Computed values

We ran DFT-HSE06 on PtSnS₃ (No. 62) and found that its calculated least direct gap is 0.65 eV, its calculated band gap with spin-orbit coupling is 0.35 eV and its calculated least direct gap with spin-orbit coupling is 0.67 eV. We ran DFT-r2SCAN on LaCu₃Zn₂ (No. 63) and found that its field gradient Vzz (La) is 6.92 ×10²¹ V/m², its field gradient's asymmetry (La) is 0.22, its quadrupole coupling size (La) is 34.5 MHz, its highest NQR line (La) is 7.35 MHz, its field gradient Vzz (Zn) is 1.82 ×10²¹ V/m² and its field gradient's asymmetry (Zn) is 0.92. We ran DFT-r2SCAN on Sr2Ge3 (Cmcm) and found that its mean Bader basin volume (Sr) is 21.0 Å³ and its mean Bader basin volume (Ge) is 31.3 Å³. When Ba₂CmReO₆ (No. 225) is calculated with DFT-r2SCAN, the absorption of a small sphere in water (400 to 700 nm) is 4.7 μm²/μm³ and the absorption of a small sphere in water (700 to 1350 nm) is 0.83 μm²/μm³. When ZrCo3Al2 (P4/mmm) is calculated with DFT-r2SCAN, the mean Bader charge (Zr) is 1.32 e, the mean Bader charge (Co) is -1.60 e and the mean Bader charge (Al) is 1.73 e. We ran DFT-r2SCAN on NaTlMgF₆ (No. 102) and found that its field gradient Vzz (Mg) is 0.49 ×10²¹ V/m², its field gradient's asymmetry (Mg) is 0.83, its quadrupole coupling size (Mg) is 2.34 MHz and its highest NQR line (Mg) is 0.636 MHz. When KCrF₆ (No. 148) is calculated with r²SCAN+U, the field gradient Vzz (K) is 0.78 ×10²¹ V/m², the field gradient's asymmetry (K) is 0.00, the quadrupole coupling size (K) is 1.13 MHz, the highest NQR line (K) is 0.565 MHz, the field gradient Vzz (Cr) is -12.5 ×10²¹ V/m² and the field gradient's asymmetry (Cr) is 0.00. When CsLiPaSe3 (Cmcm) is calculated with DFT-HSE06, the calculated band gap is 2.42 eV.